DFT results

rupture of the Si–O linkage of SiF3-OSi(OH)3 (a molecular model of SiO2) on attack by HF together with CH3COOH in water, 3 further explicit waters, etchant at 1 mol/L, its parts already together, associative path by ωB97M-V/SMD//B3LYP-D4 (remark: this method missed its lab check) → gas-phase electronic part of the Gibbs energy barrier at 25 °C 8.1 kJ/mol, continuum solvation part of the Gibbs energy barrier at 25 °C -51.8 kJ/mol, zero-point part of the Gibbs energy barrier at 25 °C 6.4 kJ/mol, thermal enthalpy part of the Gibbs energy barrier at 25 °C -2.3 kJ/mol, entropic (-TΔS) part of the Gibbs energy barrier at 25 °C 64.8 kJ/mol
the aqueous cleavage of the Ge-Si bond of GeH2(SiH3)-SiH3 (a cluster model of SiGe) by H3PO4, 3 further explicit waters, etchant at 1 mol/L, direct path with no adduct by ωB97M-V/SMD//B3LYP-D4 (remark: this method missed its lab check; ωB97M-V's barriers for Ge and SiGe are far above those from measured etch rates) → gas-phase electronic part of the Gibbs energy barrier at 25 °C 86.8 kJ/mol, continuum solvation part of the Gibbs energy barrier at 25 °C 46.1 kJ/mol, zero-point part of the Gibbs energy barrier at 25 °C -3.5 kJ/mol, thermal enthalpy part of the Gibbs energy barrier at 25 °C -2.3 kJ/mol, entropic (-TΔS) part of the Gibbs energy barrier at 25 °C 58.9 kJ/mol
aqueous Si-N scission with OH⁻ as the etching species (Si(OH)3-N(CH3)2 cluster for SiCN), 3 further explicit waters, etchant at 1 mol/L, associative path by ωB97M-V/SMD//B3LYP-D4 (remark: this method missed its lab check; ωB97M-V's Si-N barriers are far below those from measured etch rates) → gas-phase electronic part of the Gibbs energy barrier at 25 °C 31.8 kJ/mol, continuum solvation part of the Gibbs energy barrier at 25 °C 10.3 kJ/mol, zero-point part of the Gibbs energy barrier at 25 °C -1.4 kJ/mol, thermal enthalpy part of the Gibbs energy barrier at 25 °C -5.5 kJ/mol, entropic (-TΔS) part of the Gibbs energy barrier at 25 °C 13.0 kJ/mol
the aqueous cleavage of the Zn-O bond of Zn(OH)(H2O)2-OIn(OH)2(H2O) (a cluster model of an oxide of In, Ga, Zn or Sn, such as IGZO or ITO) by H3PO4, 3 further explicit waters, etchant at 1 mol/L, a path on which the metal first binds the new group by ωB97M-V/SMD//B3LYP-D4 (remark: this method missed its lab check; the metal has fewer neighbors than in many solids, so may react far more easily than its film; the metal may hold too few waters; ωB97M-V's barriers on metals are below measured ones; forms with a further bridge, which can be much lower, were left out) → gas-phase electronic part of the Gibbs energy barrier at 25 °C 47.1 kJ/mol, continuum solvation part of the Gibbs energy barrier at 25 °C -2.3 kJ/mol, zero-point part of the Gibbs energy barrier at 25 °C -11.6 kJ/mol, thermal enthalpy part of the Gibbs energy barrier at 25 °C -1.4 kJ/mol, entropic (-TΔS) part of the Gibbs energy barrier at 25 °C 1.5 kJ/mol
Si–Ge bond oxidation in Si(GeH3)2(OH)-GeH3 (SiGe model cluster) by aqueous HO2⁻, 3 further explicit waters, etchant at 1 mol/L, multistep oxidation by ωB97M-V/SMD//B3LYP-D4 (remark: this method missed its lab check; ωB97M-V's barriers for Ge and SiGe are far above those from measured etch rates) → gas-phase electronic part of the Gibbs energy barrier at 25 °C 20.5 kJ/mol, continuum solvation part of the Gibbs energy barrier at 25 °C 10.4 kJ/mol, zero-point part of the Gibbs energy barrier at 25 °C 0.3 kJ/mol, thermal enthalpy part of the Gibbs energy barrier at 25 °C -2.6 kJ/mol, entropic (-TΔS) part of the Gibbs energy barrier at 25 °C 8.3 kJ/mol
silicon nitride wet-etch step in which H2O cleaves the Si-N bond of the model cluster Si(NH2)2F-N(SiH3)2 in aqueous solution, 3 further explicit waters, in pure water, associative path by ωB97M-V/SMD//B3LYP-D4 (remark: this method missed its lab check; probably overstates the barrier, as another protonated group would leave first; ωB97M-V's Si-N barriers are far below those from measured etch rates) → gas-phase electronic part of the Gibbs energy barrier at 25 °C 83.0 kJ/mol, continuum solvation part of the Gibbs energy barrier at 25 °C -2.1 kJ/mol, zero-point part of the Gibbs energy barrier at 25 °C -12.0 kJ/mol, thermal enthalpy part of the Gibbs energy barrier at 25 °C -3.6 kJ/mol, entropic (-TΔS) part of the Gibbs energy barrier at 25 °C 7.6 kJ/mol
wet-etch step in which aqueous HF cleaves the Si-H bond of SiGe (modeled as the cluster Si(GeH3)F2-H), 3 further explicit waters, etchant at 1 mol/L, associative path by ωB97M-V/SMD//B3LYP-D4 (remark: this method missed its lab check) → gas-phase electronic part of the Gibbs energy barrier at 25 °C 10.5 kJ/mol, continuum solvation part of the Gibbs energy barrier at 25 °C 3.3 kJ/mol, zero-point part of the Gibbs energy barrier at 25 °C -3.8 kJ/mol, thermal enthalpy part of the Gibbs energy barrier at 25 °C 2.8 kJ/mol, entropic (-TΔS) part of the Gibbs energy barrier at 25 °C 43.3 kJ/mol
the aqueous cleavage of the Ge-H bond of GeH(SiH3)F-H (a cluster model of SiGe) by F⁻, 3 further explicit waters, etchant at 1 mol/L, associative path by ωB97M-V/SMD//B3LYP-D4 (remark: this method missed its lab check; ωB97M-V's barriers for Ge and SiGe are far above those from measured etch rates) → gas-phase electronic part of the Gibbs energy barrier at 25 °C 68.4 kJ/mol, continuum solvation part of the Gibbs energy barrier at 25 °C 29.9 kJ/mol, zero-point part of the Gibbs energy barrier at 25 °C -7.7 kJ/mol, thermal enthalpy part of the Gibbs energy barrier at 25 °C -2.4 kJ/mol, entropic (-TΔS) part of the Gibbs energy barrier at 25 °C 57.8 kJ/mol
Ge(OH)3-GeH3 + HF reaction in water (Ge-Ge cleavage, Ge cluster model), 3 further explicit waters, etchant at 1 mol/L, associative path by ωB97M-V/SMD//B3LYP-D4 (remark: this method missed its lab check; ωB97M-V's barriers for Ge and SiGe are far above those from measured etch rates) → gas-phase electronic part of the Gibbs energy barrier at 25 °C 88.3 kJ/mol, continuum solvation part of the Gibbs energy barrier at 25 °C 5.2 kJ/mol, zero-point part of the Gibbs energy barrier at 25 °C 8.3 kJ/mol, thermal enthalpy part of the Gibbs energy barrier at 25 °C -2.8 kJ/mol, entropic (-TΔS) part of the Gibbs energy barrier at 25 °C 56.8 kJ/mol
the aqueous oxidation of the Si-Si bond of SiH2(SiH3)-SiH3 (a cluster model of silicon) by HOCl, 3 further explicit waters, etchant at 1 mol/L, one-step oxidation by ωB97M-V/SMD//B3LYP-D4 (remark: this method missed its lab check) → gas-phase electronic part of the Gibbs energy barrier at 25 °C 115.1 kJ/mol, continuum solvation part of the Gibbs energy barrier at 25 °C -58.4 kJ/mol, zero-point part of the Gibbs energy barrier at 25 °C 4.1 kJ/mol, thermal enthalpy part of the Gibbs energy barrier at 25 °C -2.1 kJ/mol, entropic (-TΔS) part of the Gibbs energy barrier at 25 °C 55.0 kJ/mol
SiO2 etching in water (cluster Si(OSiH3)(OH)2-OSiH3, Si-O bond broken by 2 HF), 3 further explicit waters, etchant at 1 mol/L, its parts already together, associative path by ωB97M-V/SMD//B3LYP-D4 (remark: this method missed its lab check) → gas-phase electronic part of the Gibbs energy barrier at 25 °C -23.5 kJ/mol, continuum solvation part of the Gibbs energy barrier at 25 °C 4.5 kJ/mol, zero-point part of the Gibbs energy barrier at 25 °C 16.8 kJ/mol, thermal enthalpy part of the Gibbs energy barrier at 25 °C -4.4 kJ/mol, entropic (-TΔS) part of the Gibbs energy barrier at 25 °C 67.1 kJ/mol
wet-etch step in which HBr in water breaks the Ga-N bond of the GaN cluster model Ga(OH)2(H2O)-NHGa(OH)2(H2O), 3 further explicit waters, etchant at 1 mol/L, its parts already together, a path on which the metal first binds the new group by ωB97M-V/SMD//B3LYP-D4 (remark: this method missed its lab check; the metal has fewer neighbors than in many solids, so may react far more easily than its film; the metal may hold too few waters; ωB97M-V's barriers on metals are below measured ones; forms with a further bridge, which can be much lower, were left out) → gas-phase electronic part of the Gibbs energy barrier at 25 °C 64.8 kJ/mol, continuum solvation part of the Gibbs energy barrier at 25 °C -5.1 kJ/mol, zero-point part of the Gibbs energy barrier at 25 °C -5.7 kJ/mol, thermal enthalpy part of the Gibbs energy barrier at 25 °C -1.8 kJ/mol, entropic (-TΔS) part of the Gibbs energy barrier at 25 °C 4.5 kJ/mol
aqueous cleavage of the Si-O bond of Si(OH)3-OSi(OH)3 (a cluster model of SiO2) by water (helped by acetic acid), 3 further explicit waters, etchant at 1 mol/L, associative path by ωB97M-V/SMD//B3LYP-D4 (remark: this method missed its lab check) → gas-phase electronic part of the Gibbs energy barrier at 25 °C 18.9 kJ/mol, continuum solvation part of the Gibbs energy barrier at 25 °C -8.5 kJ/mol, zero-point part of the Gibbs energy barrier at 25 °C 8.1 kJ/mol, thermal enthalpy part of the Gibbs energy barrier at 25 °C -8.8 kJ/mol, entropic (-TΔS) part of the Gibbs energy barrier at 25 °C 74.8 kJ/mol
aqueous cleavage of the Si-O bond of SiF2-O in the ring SiF2O(SiH2O) (a cluster model of strained SiO2) by acid hydrolysis with H3O⁺, 3 further explicit waters, etchant at 1 mol/L, associative path by ωB97M-V/SMD//B3LYP-D4 (remark: this method missed its lab check; rough, as its top isn't a saddle; probably too high, as the hydronium must stay beside the bond) → gas-phase electronic part of the Gibbs energy barrier at 25 °C -46.8 kJ/mol, continuum solvation part of the Gibbs energy barrier at 25 °C 27.2 kJ/mol, zero-point part of the Gibbs energy barrier at 25 °C 6.1 kJ/mol, thermal enthalpy part of the Gibbs energy barrier at 25 °C -0.2 kJ/mol, entropic (-TΔS) part of the Gibbs energy barrier at 25 °C 50.9 kJ/mol
Hf–O bond cleavage by F⁻ in the hafnium silicate cluster model HfF3-OSi(OH)3 in aqueous solution, 3 further explicit waters, etchant at 1 mol/L, a path on which the metal first binds the new group by ωB97M-V/SMD//B3LYP-D4 (remark: this method missed its lab check; rough, as its top isn't a saddle; the metal has fewer neighbors than in many solids, so may react far more easily than its film; the metal may hold too few waters; ωB97M-V's barriers on metals are below measured ones; forms with a further bridge, which can be much lower, were left out) → gas-phase electronic part of the Gibbs energy barrier at 25 °C 12.0 kJ/mol, continuum solvation part of the Gibbs energy barrier at 25 °C 56.7 kJ/mol, zero-point part of the Gibbs energy barrier at 25 °C -6.1 kJ/mol, thermal enthalpy part of the Gibbs energy barrier at 25 °C -0.4 kJ/mol, entropic (-TΔS) part of the Gibbs energy barrier at 25 °C -2.0 kJ/mol
wet-etch step in which NH3 in water breaks the Ga-N bond of the GaN cluster model Ga(OH)2(H2O)-NHGa(OH)2(H2O), 3 further explicit waters, etchant at 1 mol/L, a path on which the metal first binds the new group by ωB97M-V/SMD//B3LYP-D4 (remark: this method missed its lab check; the metal has fewer neighbors than in many solids, so may react far more easily than its film; the metal may hold too few waters; ωB97M-V's barriers on metals are below measured ones; forms with a further bridge, which can be much lower, were left out) → gas-phase electronic part of the Gibbs energy barrier at 25 °C 22.6 kJ/mol, continuum solvation part of the Gibbs energy barrier at 25 °C 37.1 kJ/mol, zero-point part of the Gibbs energy barrier at 25 °C -3.9 kJ/mol, thermal enthalpy part of the Gibbs energy barrier at 25 °C -1.5 kJ/mol, entropic (-TΔS) part of the Gibbs energy barrier at 25 °C 2.8 kJ/mol